Calculated properties

When YCu3O3 [#129] is calculated with r2SCAN, the formation energy is -1.50 eV per atom.
We ran r2SCAN on BaGa2O4 [Imm2] and found that its formation energy is -2.43 eV per atom.
When TaRh3Ge3 [#230] is calculated with r2SCAN, the formation energy is -0.24 eV per atom.
We ran r2SCAN on α-WSi2 and found that its formation energy is -0.31 eV per atom. Measurements on it find a formation enthalpy of -22 kcal/mol (C11 tetragonal).